First-principles data

compound & case & method & remark & result \\
\hline
bare Cu(111) & reaction [C6H12BO2]* + HfCl4 → Cl* + [C6H12BO2]HfCl3* at a full inhibitor layer of pinacolborane (bound by HBpin → BC6H12O2* + ½ H2; 2.7 per nm²), 1.48 nm² cell & rev-vdW-DF2//r2SCAN+rVV10 & not checked against measurements; the top may be a constrained point on the way into the layer & transition-state energy (relative to the separated reactants) 1.62 eV \\
amorphous SiO2 film surface with an areal OH density of 4.1/nm² & reaction O-H* + Ru(EtCp)2 → O-Ru(EtCp)* + EtCpH (Ru(EtCp)2 = bis(ethylcyclopentadienyl)ruthenium) at a full inhibitor layer of octylphosphonic acid (bound by OctPO3H2 + OH* → PC8H18O3* + H2O; 4.1 per nm²), less one molecule per cell,, 1.45 nm² cell & optB88-vdW//r2SCAN+rVV10 & not checked against measurements; from a constrained structure, not a true saddle; one patch of a glass that a learned potential made; the reference layer relaxed to a lower form; the slab has a lower form & transition-state energy (relative to the separated reactants) 2.42 eV; activation barrier (from the adsorbed state) 3.43 eV \\